Relaxed structures from a DFT study of an ordered monolayer of the phosphonic acid C12H24F3O3P (R-PO(OH)2 → RPO3H* + H*, R = 12,12,12-trifluorododecyl, H* on a surface anion) on bare wurtzite ZnO(10-10)

They can include metastable forms, forms that only their symmetry keeps from distorting, and reference structures, such as a clean host or a free molecule. Many lattices were held, and may come from another functional. Learned potentials proposed many of the starting structures, and made any amorphous part.

A slab (24 C, 6 F, 48 H, 30 O, 2 P and 24 Zn atoms), relaxed in rev-vdW-DF2 with the first 24 atoms held:
134
Lattice="-6.4513 5.1962 0 -3.2257 -5.1962 0 0 0 48" pbc="T T F"
O -4.84 -3.225 1
O -8.066 1.972 1
O -4.84 1.972 1
Zn -8.07 0.163 1.344
Zn -4.844 0.163 1.344
Zn -1.618 0.163 1.344
Zn -3.227 -2.618 1.815
Zn -6.453 2.578 1.815
Zn -3.227 2.578 1.815
O -6.457 -0.655 1.964
O -3.231 -0.655 1.964
O -6.457 4.541 1.964
O -3.223 -3.256 3.765
O -6.449 1.941 3.765
O -3.223 1.941 3.765
Zn -6.452 -0.017 3.878
Zn -3.227 -0.017 3.878
Zn -6.452 5.179 3.878
Zn -4.836 -2.64 4.675
Zn -8.061 2.556 4.675
Zn -4.836 2.556 4.675
O -8.065 -0.666 4.758
O -4.839 -0.666 4.758
O -1.613 -0.666 4.758
O -4.839 -3.248 6.608
Zn -8.08 -0.013 6.631
Zn -4.814 -0.042 6.643
O -4.857 1.937 6.585
O -8.069 1.967 6.603
Zn -1.619 -0.038 6.658
O -6.456 -0.687 7.528
Zn -3.228 -2.643 7.601
O -3.224 -0.651 7.65
Zn -3.252 2.521 7.578
Zn -6.447 2.567 7.588
O -6.446 4.557 7.62
Zn -6.458 -0.016 9.348
O -3.226 -3.261 9.508
Zn -3.184 -0.019 9.549
O -6.458 1.94 9.466
O -3.294 1.947 9.477
Zn -6.465 5.147 9.513
Zn -4.859 -2.688 10.428
O -8.034 -0.728 10.363
O -4.862 -0.686 10.361
O -1.601 -0.704 10.459
Zn -8.058 2.513 10.518
Zn -4.849 2.454 10.599
H -7.714 -0.434 11.284
H -5.254 -0.424 11.286
H -1.348 -0.378 11.592
O -5.333 -3.026 12.245
O -6.41 -0.09 12.249
O -7.9 1.96 12.387
O -5.337 2.205 12.45
O -0.938 -0.059 12.694
P -6.538 1.318 12.853
P -4.678 -3.933 13.292
H -2.653 -3.162 13.429
O -3.482 -3.196 14.026
H -3.577 0.648 14.004
H -6.934 -0.996 14.597
C -2.668 0.934 14.566
H -8.44 -0.087 14.65
C -6.641 1.147 14.652
H -1.872 -1.033 14.95
H -5.608 1.107 15.037
C -7.416 -0.119 15.064
H -2.9 1.881 15.085
H -7.1 2.061 15.068
C -2.264 -0.182 15.534
H -4.276 -0.931 15.7
H -1.441 0.165 16.185
C -3.443 -0.661 16.378
H -4.558 2.755 16.494
H -2.767 -2.692 16.576
C -7.479 -0.301 16.582
H -6.051 3.688 16.626
H -6.451 -0.34 16.991
H -3.81 0.167 17.017
H -7.955 0.583 17.047
C -5.009 3.632 16.999
C -3.103 -1.873 17.24
H -5.147 -2.556 17.418
H -2.249 -1.632 17.903
C -4.281 -2.358 18.082
H -3.7 -4.437 18.203
H -5.325 1.248 18.401
C -5.02 3.388 18.509
H -6.816 2.178 18.552
H -4.603 -1.548 18.768
C -3.974 -3.616 18.893
H -7.203 -1.868 18.876
C -5.772 2.121 18.917
H -5.467 4.261 19.022
H -2.815 0.99 19.155
H -3.08 -3.438 19.524
C -1.911 1.137 19.779
H -1.462 -0.981 19.873
H -6.059 -0.277 20.322
C -5.77 1.869 20.424
H -5.385 -3.241 20.485
H -7.557 0.641 20.479
C -1.628 -0.139 20.572
C -6.51 0.595 20.837
H -4.726 1.815 20.785
H -6.222 2.736 20.943
H -3.698 -0.62 20.98
H -0.685 -0.016 21.138
C -2.753 -0.487 21.544
H -2.389 -2.62 21.717
H -2.918 0.37 22.225
H -6.73 -1.789 22.314
C -6.491 0.37 22.347
C -2.48 -1.739 22.379
H -8.247 -0.895 22.463
H -5.444 0.358 22.698
C -7.195 -0.909 22.796
H -4.574 -2.058 22.891
H -1.518 -1.629 22.908
H -6.957 1.234 22.852
C -3.598 -1.967 23.398
F -3.451 -4.355 23.463
H -3.659 -1.116 24.097
C -3.432 -3.208 24.231
C -7.145 -1.063 24.32
F -4.088 1.744 24.284
F -5.952 2.892 24.504
H -6.106 -1.11 24.684
H -7.623 -0.202 24.812
C -4.616 2.9 24.822
F -2.25 -3.228 24.921
F -4.431 -3.347 25.151
F -4.534 2.768 26.176

A slab (24 C, 6 F, 48 H, 30 O, 2 P and 24 Zn atoms), relaxed in rev-vdW-DF2 with the first 24 atoms held:
134
Lattice="-6.4513 5.1962 0 -3.2257 -5.1962 0 0 0 48" pbc="T T F"
O -4.84 -3.225 1
O -8.066 1.972 1
O -4.84 1.972 1
Zn -8.07 0.163 1.344
Zn -4.844 0.163 1.344
Zn -1.618 0.163 1.344
Zn -3.227 -2.618 1.815
Zn -6.453 2.578 1.815
Zn -3.227 2.578 1.815
O -6.457 -0.655 1.964
O -3.231 -0.655 1.964
O -6.457 4.541 1.964
O -3.223 -3.256 3.765
O -6.449 1.941 3.765
O -3.223 1.941 3.765
Zn -6.452 -0.017 3.878
Zn -3.227 -0.017 3.878
Zn -6.452 5.179 3.878
Zn -4.836 -2.64 4.675
Zn -8.061 2.556 4.675
Zn -4.836 2.556 4.675
O -8.065 -0.666 4.758
O -4.839 -0.666 4.758
O -1.613 -0.666 4.758
O -4.831 -3.235 6.607
Zn -8.057 -0.031 6.638
Zn -4.861 -0.026 6.644
Zn -1.614 -0.021 6.636
O -8.065 1.947 6.585
O -4.842 1.956 6.603
Zn -3.205 -2.647 7.608
O -6.461 -0.65 7.641
O -3.237 -0.651 7.579
Zn -6.468 2.528 7.61
Zn -3.226 2.553 7.591
O -6.449 4.525 7.575
Zn -9.652 0.017 9.4
Zn -3.247 -0.008 9.422
O -3.151 -3.225 9.493
Zn -6.501 -0.009 9.511
O -6.505 1.939 9.49
O -3.223 1.97 9.491
O -1.605 -0.616 10.336
O -4.854 -0.725 10.43
Zn -4.801 -2.736 10.545
O -8.102 -0.729 10.47
Zn -4.871 2.449 10.521
Zn -8.052 2.603 10.749
H -1.614 -0.098 11.215
H -4.741 -0.233 11.303
H -8.356 -0.352 11.384
O -1.576 1.229 12.117
O -4.522 1.255 12.165
O -6.612 2.614 12.198
O -2.929 -2.334 12.288
O -8.927 0.361 12.733
P -3.468 -3.653 12.875
P -5.754 1.647 13.018
H -7.568 0.383 13.217
O -6.535 0.339 13.432
H -5.443 -1.988 14.276
H -4.718 3.375 14.277
C -3.862 -3.442 14.625
C -5.298 2.477 14.551
H -7.262 3.371 14.608
H -3.894 -1.28 14.734
C -4.577 -2.124 14.947
H -1.264 0.888 14.904
H -4.644 1.813 15.144
H -2.92 -3.523 15.196
C -6.578 2.856 15.309
H -7.091 1.929 15.629
H -6.502 -0.505 16.122
H -5.843 4.678 16.215
C -5.04 -2.077 16.405
H -1.916 -0.655 16.459
C -6.357 3.749 16.527
H -5.768 -2.895 16.578
H -4.928 0.063 16.692
C -5.674 -0.748 16.814
H -4.181 -2.29 17.072
C -1.23 -1.102 17.208
H -5.683 3.249 17.25
H -1.721 -2.038 17.542
H -7.669 0.799 17.997
H -3.808 -4.424 18.071
C -6.184 -0.753 18.255
H -3.089 0.682 18.255
H -6.914 -1.578 18.379
C -1.098 -0.153 18.395
H -6.102 1.384 18.58
C -6.835 0.56 18.687
H -5.345 -0.985 18.941
C -2.443 0.21 19.022
H -0.447 -0.613 19.164
H -2.964 -0.718 19.33
H -4.999 -3.138 19.923
H -2.371 -3.089 19.876
C -7.359 0.531 20.122
H -4.277 2.058 20.092
H -8.097 -0.29 20.221
C -2.318 1.142 20.224
H -7.26 2.66 20.501
C -8.003 1.842 20.573
H -6.529 0.278 20.81
C -3.66 1.529 20.844
H -1.691 0.654 20.997
H -4.216 0.61 21.113
H -6.157 -1.882 21.824
H -3.572 -1.851 21.76
C -8.554 1.773 21.996
H -2.838 -4.246 22.061
C -3.496 2.4 22.087
H -5.408 3.425 22.064
H -2.022 -1.301 22.427
C -2.76 -2.121 22.459
H -7.738 1.508 22.696
C -4.818 2.788 22.748
H -2.878 1.852 22.822
H -5.412 1.878 22.936
F -4.857 -0.433 23.529
H -4.116 -3.017 23.916
C -3.327 -2.248 23.876
H -7.272 -0.728 23.917
F -6.696 4.657 24.02
C -4.592 3.524 24.071
C -3.928 -0.972 24.402
H -2.544 -2.548 24.591
F -3.001 0.015 24.608
H -3.992 2.908 24.763
C -5.867 3.867 24.787
F -6.602 2.752 25.113
F -4.579 -1.156 25.587
F -5.648 4.55 25.946

A slab (24 C, 6 F, 48 H, 30 O, 2 P and 24 Zn atoms), relaxed in rev-vdW-DF2 with the first 24 atoms held:
134
Lattice="9.677 0 0 0 5.1962 0 0 0 48" pbc="T T F"
O 1.611 1.972 1
O 4.837 1.972 1
O 8.062 1.972 1
Zn 1.607 0.163 1.344
Zn 4.833 0.163 1.344
Zn 8.059 0.163 1.344
Zn 3.224 2.578 1.815
Zn 6.45 2.578 1.815
Zn 9.676 2.578 1.815
O 3.22 4.541 1.964
O 6.446 4.541 1.964
O 9.671 4.541 1.964
O 0.003 1.941 3.765
O 3.228 1.941 3.765
O 6.454 1.941 3.765
Zn -0.001 5.179 3.878
Zn 3.225 5.179 3.878
Zn 6.45 5.179 3.878
Zn 1.616 2.556 4.675
Zn 4.841 2.556 4.675
Zn 8.067 2.556 4.675
O 1.612 4.53 4.758
O 4.838 4.53 4.758
O 8.064 4.53 4.758
O 1.625 1.94 6.582
O 8.054 1.946 6.601
O 4.83 1.951 6.608
Zn 1.657 5.159 6.642
Zn 8.052 5.16 6.638
Zn 4.832 5.159 6.662
O 0.013 4.506 7.526
Zn 0.013 2.518 7.572
Zn 6.445 2.546 7.592
Zn 3.211 2.551 7.602
O 6.455 4.539 7.621
O 3.235 4.545 7.662
Zn 0.047 5.134 9.361
O 0.031 1.902 9.456
O 3.167 1.94 9.483
O 6.437 1.941 9.506
Zn 6.447 5.159 9.502
Zn 3.263 5.172 9.568
O 8.101 4.461 10.341
O 1.613 4.455 10.417
Zn 4.81 2.519 10.478
Zn 8.087 2.456 10.46
O 4.874 4.5 10.456
Zn 1.633 2.434 10.623
H 8.446 4.744 11.269
H 1.226 4.755 11.319
H 5.087 4.788 11.566
O 4.183 2.024 12.221
O 9.643 5.114 12.243
O 8.248 2.041 12.352
O 1.14 2.158 12.47
O 5.483 5.096 12.732
P 9.567 1.332 12.843
P 4.946 1.224 13.293
H 6.951 2.14 13.305
O 6.134 2.082 13.903
H 2.677 4.418 14.345
H 7.497 0.158 14.502
C 9.421 1.162 14.636
H 3.005 1.666 14.575
H 8.877 4.271 14.597
C 3.875 1.006 14.734
C 8.466 0.014 15.005
H 0.757 0.973 15.031
H 4.286 4.082 14.998
H 9.078 2.123 15.059
C 3.428 4.773 15.078
H 4.447 1.424 15.581
H 7.195 3.186 16.187
H 1.508 3.067 16.265
H 6.134 4.547 16.527
C 2.853 4.745 16.5
C 8.235 5.064 16.509
H 2.051 0.305 16.587
C 7.097 4.086 16.823
H 3.105 2.631 16.891
H 8.004 0.856 16.956
C 2.308 3.394 16.958
H 9.167 4.719 16.996
H 3.644 5.075 17.205
H 5.885 1.872 17.904
H 0.428 1.734 18.147
C 7.044 3.662 18.289
C 1.763 3.42 18.388
H 4.922 3.252 18.455
H 0.972 4.187 18.468
C 5.881 2.723 18.617
H 7.997 3.161 18.552
H 2.012 1.311 18.806
C 1.211 2.073 18.855
H 6.984 4.559 18.939
H 2.566 3.747 19.08
H 4.683 0.449 19.693
H 9.041 0.365 20.042
C 5.938 2.183 20.045
H 6.886 1.625 20.181
C 0.632 2.109 20.269
H 9.486 2.848 20.309
C 4.765 1.278 20.425
H 3.818 1.848 20.351
H 0.946 0.02 20.749
C 0.117 0.753 20.757
H 5.984 3.032 20.758
H 1.402 2.48 20.974
H 3.595 4.194 21.591
C 4.909 0.708 21.835
H 5.841 0.111 21.888
H 7.952 4.237 22.001
C 9.187 0.822 22.158
H 8.342 1.534 22.155
H 2.802 0.442 22.254
C 3.73 5.043 22.287
H 5.04 1.542 22.551
H 9.553 3.954 22.705
C 8.709 4.664 22.686
H 0.255 1.238 22.861
F 2.418 2.701 23.421
H 4.835 3.85 23.74
C 3.957 4.514 23.706
F 6.89 2.742 23.941
H 7.208 0.22 24.082
C 8.119 4.797 24.092
C 2.797 3.733 24.257
H 4.139 0.148 24.409
F 1.683 4.511 24.435
C 7.757 3.487 24.73
H 8.834 0.092 24.77
F 8.842 2.685 24.954
F 3.081 3.163 25.464
F 7.128 3.648 25.93

A slab (24 C, 6 F, 48 H, 30 O, 2 P and 24 Zn atoms), relaxed in rev-vdW-DF2 with the first 24 atoms held:
134
Lattice="9.677 0 0 0 5.1962 0 0 0 48" pbc="T T F"
O 1.611 1.972 1
O 4.837 1.972 1
O 8.062 1.972 1
Zn 1.607 0.163 1.344
Zn 4.833 0.163 1.344
Zn 8.059 0.163 1.344
Zn 3.224 2.578 1.815
Zn 6.45 2.578 1.815
Zn 9.676 2.578 1.815
O 3.22 4.541 1.964
O 6.446 4.541 1.964
O 9.671 4.541 1.964
O 0.003 1.941 3.765
O 3.228 1.941 3.765
O 6.454 1.941 3.765
Zn -0.001 5.179 3.878
Zn 3.225 5.179 3.878
Zn 6.45 5.179 3.878
Zn 1.616 2.556 4.675
Zn 4.841 2.556 4.675
Zn 8.067 2.556 4.675
O 1.612 4.53 4.758
O 4.838 4.53 4.758
O 8.064 4.53 4.758
O 4.791 1.936 6.57
O 8.08 1.948 6.594
O 1.613 1.956 6.622
Zn 4.819 5.154 6.648
Zn 8.086 5.164 6.639
Zn 1.639 5.166 6.652
Zn 6.419 2.532 7.519
O 6.459 4.52 7.545
Zn 3.235 2.53 7.648
Zn 9.674 2.545 7.61
O 0.022 4.541 7.619
O 3.227 4.533 7.66
O 6.345 1.907 9.359
Zn 6.478 5.148 9.406
O 3.235 1.944 9.538
O 9.628 1.959 9.545
Zn 3.288 5.175 9.53
Zn 9.673 5.176 9.474
Zn 7.943 2.476 10.449
O 4.905 4.475 10.421
O 8.083 4.466 10.379
Zn 1.609 2.495 10.538
O 1.613 4.518 10.5
Zn 4.914 2.449 10.726
H 5.102 4.784 11.398
H 8.109 4.822 11.436
H 1.585 5.028 11.362
O 6.729 2.116 11.959
O 1.547 1.472 12.214
O 3.824 2.601 12.387
O 8.135 0.128 12.682
O 5.572 5.189 12.763
P 6.827 0.884 12.944
P 2.755 1.81 13.143
H 4.283 0.233 13.372
O 3.318 0.466 13.729
H 7.997 3.273 14.143
H 1.675 3.656 14.187
C 6.772 1.543 14.612
C 2.187 2.756 14.569
H 5.794 2.05 14.691
C 7.899 2.521 14.946
H 4.129 3.635 14.911
H 8.86 1.978 14.991
H 1.432 2.137 15.087
H 6.754 0.69 15.314
C 3.337 3.152 15.508
H 8.923 4.91 15.863
H 3.78 2.243 15.954
H 6.661 3.771 16.188
H 2.276 4.913 16.174
C 7.623 3.228 16.271
H 4.698 0.106 16.609
C 2.9 4.114 16.618
C 8.72 4.2 16.69
H 9.663 3.645 16.849
H 7.473 2.479 17.073
H 2.256 3.581 17.345
C 4.079 4.758 17.351
H 0.037 1.425 17.626
H 7.424 0.34 17.786
H 4.733 3.974 17.778
H 2.95 1.276 18.036
C 8.358 4.967 17.958
C 9.451 0.72 18.44
H 5.386 1.821 18.352
C 3.653 0.53 18.456
H 0.695 0.145 18.651
H 8.122 4.246 18.766
C 4.819 1.262 19.123
H 3.079 5.175 19.228
H 0.758 3.142 19.408
H 5.529 0.523 19.544
H 8.129 2.09 19.463
C 9.043 1.505 19.683
H 3.65 2.95 19.805
H 6.065 3.569 20.13
C 4.371 2.222 20.226
C 0.456 2.436 20.208
H 8.756 0.795 20.485
H 1.36 1.848 20.452
C 5.52 2.979 20.894
H 3.812 1.657 20.996
H 8.798 3.827 21.187
H 6.255 2.258 21.3
H 1.44 4.837 21.269
C 0.009 3.216 21.441
H 4.314 4.63 21.614
H 6.712 0.096 21.955
C 5.049 3.906 22.017
C 1.099 4.108 22.028
H 9.348 2.506 22.217
H 1.972 3.491 22.297
C 6.192 4.661 22.699
H 4.5 3.314 22.775
H 9.48 0.377 22.997
F 2.384 1.241 23.135
H 6.932 3.939 23.081
C 0.591 4.852 23.264
H 5.001 1.118 23.49
F 7.606 1.77 23.787
C 5.687 0.335 23.852
C 1.668 0.416 23.986
H 0.157 4.151 23.997
C 6.788 1.019 24.615
F 2.589 4.78 24.566
H 5.128 4.926 24.583
F 1.176 1.219 24.971
F 7.611 0.137 25.256
F 6.308 1.882 25.557

A slab (12 C, 3 F, 24 H, 19 O, 1 P and 16 Zn atoms), relaxed in rev-vdW-DF2 with the first 16 atoms held:
75
Lattice="6.4513 0 0 0 5.1962 0 0 0 48" pbc="T T F"
O 1.611 1.972 1
O 4.837 1.972 1
Zn 1.607 0.163 1.344
Zn 4.833 0.163 1.344
Zn 3.224 2.578 1.815
Zn 6.45 2.578 1.815
O 3.22 4.541 1.964
O 6.446 4.541 1.964
O 0.003 1.941 3.765
O 3.228 1.941 3.765
Zn 3.225 5.179 3.878
Zn 6.45 5.179 3.878
Zn 1.616 2.556 4.675
Zn 4.841 2.556 4.675
O 1.612 4.53 4.758
O 4.838 4.53 4.758
O 1.649 1.947 6.598
O 4.82 1.947 6.598
Zn 1.656 5.162 6.645
Zn 4.806 5.161 6.645
Zn 0.009 2.526 7.547
O 0.005 4.514 7.518
Zn 3.235 2.551 7.636
O 3.231 4.549 7.687
O 0.015 1.912 9.423
Zn 0.007 5.144 9.352
O 3.244 1.951 9.547
Zn 3.237 5.176 9.593
O 1.582 4.471 10.406
O 4.887 4.478 10.407
Zn 1.602 2.458 10.537
Zn 4.881 2.465 10.543
H 1.183 4.744 11.327
H 5.296 4.753 11.332
O 6.447 5.057 12.292
O 1.342 2.01 12.375
O 5.201 2.071 12.382
P 0.03 1.316 12.832
C 0.008 1.221 14.633
H 2.415 2.898 14.559
H 0.629 0.347 14.896
H 5.415 0.956 14.882
H 0.014 3.365 14.981
C 0.462 2.456 15.419
C 1.981 2.619 15.536
H 2.432 1.642 15.805
H 4.334 4.123 15.887
H 1.914 4.628 16.347
H 0.046 2.373 16.44
C 2.35 3.645 16.607
C 3.849 3.811 16.831
H 4.291 2.828 17.089
H 6.181 0.108 17.302
H 1.871 3.357 17.564
H 3.749 0.608 17.665
C 4.173 4.817 17.936
C 5.664 4.967 18.22
H 6.095 3.975 18.461
H 1.444 1.372 18.618
H 3.653 4.519 18.867
H 5.476 1.71 19.166
C 5.971 0.739 19.362
C 1.015 0.967 19.555
H 1.515 5.191 19.721
H 3.219 2.621 19.864
H 5.533 0.352 20.302
H 0.815 2.864 20.59
C 1.347 1.904 20.717
C 2.854 2.151 20.794
H 3.396 1.201 20.917
H 0.989 1.467 21.665
C 3.283 3.038 21.931
F 4.633 3.3 21.878
F 2.656 4.264 21.906
F 3.029 2.497 23.153

A slab (12 C, 3 F, 24 H, 19 O, 1 P and 16 Zn atoms), relaxed in rev-vdW-DF2 with the first 16 atoms held:
75
Lattice="-3.2257 5.1962 0 -3.2257 -5.1962 0 0 0 48" pbc="T T F"
O -4.84 1.972 1
O -1.615 1.972 1
Zn -4.844 0.163 1.344
Zn -1.618 0.163 1.344
Zn -3.227 -2.618 1.815
Zn -3.227 2.578 1.815
O -3.231 -0.655 1.964
O -3.231 4.541 1.964
O -3.223 -3.255 3.765
O -3.223 1.941 3.765
Zn -3.227 -0.017 3.878
Zn -3.227 5.179 3.878
Zn -4.836 2.556 4.675
Zn -1.61 2.556 4.675
O -4.839 -0.666 4.758
O -1.613 -0.666 4.758
Zn -4.837 -0.032 6.642
O -1.614 1.95 6.594
O -4.853 1.951 6.592
Zn -1.609 -0.033 6.656
Zn -3.233 2.573 7.55
Zn -3.234 -2.669 7.603
O -3.225 -0.678 7.591
O -3.219 4.565 7.631
Zn -3.313 -0.028 9.447
O -3.272 1.948 9.415
O -3.24 -3.255 9.523
Zn -6.344 -0.043 9.533
O -1.62 -0.642 10.378
O -4.801 -0.717 10.518
Zn -4.856 2.536 10.469
Zn -1.671 2.532 10.481
H -1.67 -0.185 11.261
H -4.323 -0.411 11.942
O -2.026 1.438 12.095
O -4.466 2.254 12.332
O -3.857 -0.173 12.855
P -3.366 1.331 12.874
H -2.7 3.836 13.951
C -3.049 1.781 14.589
H -1.047 -1.636 14.705
H -2.022 1.451 14.823
C -3.201 3.301 14.777
H -3.74 1.225 15.243
H -5.926 0.671 15.43
H -4.746 -1.514 16.078
C -2.619 3.811 16.094
C -6.188 0.085 16.334
H -0.834 0.185 16.449
H -2.369 -2.445 16.893
H -2.991 3.201 16.941
H -4.398 0.597 17.439
C -5.496 0.691 17.554
C -2.633 -3.039 17.791
H -3.731 -2.947 17.902
H -2.021 -0.368 18.387
H -5.753 0.098 18.454
H -4.076 2.661 18.914
C -1.949 -2.438 19.018
C -2.309 -0.974 19.269
H -3.406 -0.878 19.364
H -2.216 -3.037 19.912
H -1.814 1.683 19.972
H -0.537 -0.47 20.404
C -1.636 -0.411 20.519
C -2.038 1.03 20.836
H -3.129 1.081 21.002
H -1.883 -1.052 21.386
F -4.758 -1.339 21.479
H -3.439 -3.637 21.911
C -1.304 1.545 22.076
C -4.933 -2.262 22.489
H -1.493 0.889 22.942
F -3.026 3.013 22.852
F -4.202 -1.806 23.551

A slab (12 C, 3 F, 24 H, 19 O, 1 P and 16 Zn atoms), relaxed in rev-vdW-DF2 with the first 16 atoms held:
75
Lattice="6.4513 0 0 0 5.1962 0 0 0 48" pbc="T T F"
O 1.611 1.972 1
O 4.837 1.972 1
Zn 1.607 0.163 1.344
Zn 4.833 0.163 1.344
Zn 3.224 2.578 1.815
Zn 6.45 2.578 1.815
O 3.22 4.541 1.964
O 6.446 4.541 1.964
O 0.003 1.941 3.765
O 3.228 1.941 3.765
Zn 3.225 5.179 3.878
Zn 6.45 5.179 3.878
Zn 1.616 2.556 4.675
Zn 4.841 2.556 4.675
O 1.612 4.53 4.758
O 4.838 4.53 4.758
O 1.59 1.956 6.607
O 4.868 1.953 6.599
Zn 1.581 5.17 6.642
Zn 4.879 5.169 6.639
O 3.231 4.521 7.51
Zn 3.233 2.535 7.558
Zn 6.449 2.559 7.642
O 0.003 4.555 7.672
Zn 3.248 5.163 9.339
O 3.25 1.928 9.439
O 6.44 1.967 9.558
Zn 0.003 5.193 9.569
O 1.656 4.489 10.366
O 4.819 4.479 10.393
Zn 1.644 2.483 10.519
Zn 4.821 2.477 10.598
H 2.063 4.778 11.281
H 4.4 4.788 11.301
O 3.238 5.131 12.198
O 1.908 2.092 12.37
O 4.499 2.111 12.463
P 3.195 1.353 12.828
H 1.783 4.592 14.115
C 3.033 1.091 14.609
H 0.88 0.816 14.651
C 1.786 0.217 14.854
H 3.951 0.572 14.94
H 2.981 2.059 15.136
H 0.557 3.099 15.519
H 6.014 4.414 16.143
C 1.693 4.786 16.245
C 0.492 3.842 16.339
H 2.622 4.219 16.457
H 5.719 1.416 16.889
H 1.627 0.371 17.026
H 4.69 2.712 17.509
C 5.624 2.149 17.714
C 0.362 3.111 17.673
H 1.294 2.546 17.876
H 4.389 4.892 18.308
H 0.269 3.845 18.497
H 3.367 1.009 18.904
C 5.494 1.41 19.043
C 4.304 0.454 19.111
H 6.426 0.847 19.242
H 5.417 2.147 19.866
H 3.107 3.179 19.857
H 2.073 4.544 20.313
C 4.193 4.956 20.468
C 2.999 4.008 20.579
H 5.127 4.402 20.675
H 4.118 0.53 21.259
F 1.593 1.541 21.306
C 2.874 3.445 21.997
F 0.486 3.279 22.061
C 1.66 2.581 22.202
H 3.756 2.836 22.26
H 2.806 4.262 22.735
F 1.63 2.016 23.449

A slab (24 C, 6 F, 48 H, 46 O, 2 P and 40 Zn atoms), relaxed in rev-vdW-DF2 with the first 40 atoms held:
166
Lattice="3.2257 10.3924 0 -6.4513 5.1962 0 0 0 48" pbc="T T F"
O -1.615 1.972 1
O -4.84 7.168 1
O -1.615 7.168 1
O 1.611 7.168 1
O -1.615 12.364 1
Zn -4.844 5.359 1.344
Zn -1.618 5.359 1.344
Zn 1.607 5.359 1.344
Zn -1.618 10.555 1.344
Zn 1.607 10.555 1.344
Zn -0.001 2.578 1.815
Zn -3.227 7.774 1.815
Zn -0.001 7.774 1.815
Zn -3.227 12.97 1.815
Zn -0.001 12.97 1.815
O -3.231 4.541 1.964
O -0.005 4.541 1.964
O -3.231 9.737 1.964
O -0.005 9.737 1.964
O -3.231 14.933 1.964
O 0.003 1.941 3.765
O -3.223 7.137 3.765
O 0.003 7.137 3.765
O -3.223 12.333 3.765
O 0.003 12.333 3.765
Zn -3.227 5.179 3.878
Zn -0.001 5.179 3.878
Zn -3.227 10.376 3.878
Zn -0.001 10.376 3.878
Zn -3.227 15.572 3.878
Zn -1.61 2.556 4.675
Zn -4.836 7.752 4.675
Zn -1.61 7.752 4.675
Zn 1.616 7.752 4.675
Zn -1.61 12.948 4.675
O -4.839 4.53 4.758
O -1.613 4.53 4.758
O -4.839 9.726 4.758
O -1.613 9.726 4.758
O 1.612 9.726 4.758
O -1.62 1.949 6.62
Zn 1.588 5.181 6.64
O -4.84 7.132 6.577
O -1.582 7.132 6.593
O 1.599 7.158 6.595
Zn -1.605 10.357 6.648
O -1.63 12.337 6.586
Zn -1.604 5.146 6.658
Zn -4.838 5.151 6.651
Zn 1.59 10.348 6.662
Zn -3.214 7.744 7.519
Zn 0.024 2.541 7.566
O -3.229 4.513 7.596
O 0.011 4.529 7.633
Zn 0.009 7.758 7.619
O -3.241 9.73 7.566
Zn -0.037 12.918 7.579
Zn -3.239 12.959 7.573
O -3.227 14.947 7.604
O -0.022 9.751 7.653
O -3.237 7.154 9.392
Zn -3.236 10.381 9.404
O -3.225 12.334 9.438
O 0.036 1.914 9.496
Zn -3.154 5.185 9.469
Zn -0.07 5.174 9.533
O 0.036 7.142 9.515
Zn 3.121 10.309 9.51
O -0.071 12.301 9.517
Zn 0.047 10.301 9.598
Zn -1.628 2.66 10.13
O -4.826 4.534 10.402
O -1.632 4.504 10.441
Zn -1.615 7.648 10.433
O -4.839 9.678 10.44
O -1.672 9.674 10.428
Zn -4.803 7.678 10.499
O 1.612 9.695 10.494
Zn -1.663 12.902 10.528
Zn 1.642 7.786 10.582
H -4.795 5.004 11.278
H -4.773 10.211 11.289
H -1.908 9.899 11.404
O 1.927 6.595 12.114
O -4.462 6.656 12.132
O -1.908 7.088 12.242
O -2.089 12.618 12.383
O -2.703 10.166 12.758
P -3.171 11.631 12.892
P -3.196 6.835 13.026
H -3.202 4.505 13.242
H -3.144 8.92 13.618
H -0.863 5.346 13.917
C -3.028 5.316 13.975
O -3.426 8.023 14.041
H -1.619 2.988 14.28
C -1.661 5.114 14.645
C -3.497 12.036 14.625
H -3.888 13.069 14.628
H -3.856 5.266 14.703
H -1.467 10.065 14.774
H -4.326 11.38 14.949
C -1.499 3.675 15.143
H 0.671 3.68 15.153
H -1.46 12.524 15.205
H -0.047 1.297 15.312
H -1.543 5.826 15.483
C -2.292 11.896 15.573
C -1.825 10.45 15.743
H -2.325 3.429 15.839
C -0.16 3.395 15.827
H -0.033 8.406 15.854
H -2.695 9.819 16.014
C 0.002 1.925 16.225
H -4.29 7.092 16.352
H -5.113 4.694 16.525
H 0.165 10.847 16.508
H -2.585 12.309 16.557
H -0.066 4.034 16.728
H -0.863 1.62 16.847
C -0.721 10.237 16.776
C -0.324 8.762 16.862
C -5.156 6.816 16.984
H 1.244 6.49 17.072
H -1.223 8.169 17.131
C -5.043 5.352 17.416
H 1.739 8.922 17.505
H -2.879 5.331 17.567
H -0.42 13.326 17.685
H -1.055 10.591 17.772
H -5.104 7.461 17.88
C 0.796 8.456 17.856
C 1.008 6.954 18.05
H -5.911 5.09 18.053
H -3.797 9.924 18.123
C -3.755 5.04 18.182
H 0.056 6.495 18.381
C -3.623 3.571 18.589
H -1.466 3.616 18.807
H 0.57 8.92 18.833
H 1.15 11.59 18.803
H -3.407 12.31 18.779
H -3.713 5.669 19.09
H -2.354 8.115 19.075
C -4.098 10.287 19.126
C -4.348 11.794 19.056
H -1.28 13.674 19.193
C -2.348 3.285 19.386
H 1.405 4.573 19.367
C -2.205 1.797 19.719
H -2.104 10.451 19.961
F 0.156 1.956 20.12
H 1.824 6.981 20.055
C -2.74 8.385 20.073
C -3.034 9.885 20.148
H -3.659 7.799 20.243
H 0.121 11.811 20.234
H -2.353 3.878 20.317
C -1.04 1.485 20.622
F 2.349 10.529 20.796
F -1.412 6.581 20.888
F -0.544 8.598 21.011
C -1.729 7.906 21.081
H -3.37 10.151 21.165
F -1.178 2.035 21.863
F -2.173 8.022 22.366
